Task: estimate the HSE06 result for Zr on Mo's site beside an adatom of H in free-standing monolayer 2H-MoTe2 (remark: the same atoms are lower as another defect; such sites, shapes and spins missed their lab check).
Answer: distance from H to the nearest Zr atom, charge state q = -1 1.98 Å and Bader net charge on hydrogen in charge state -1 -0.23 e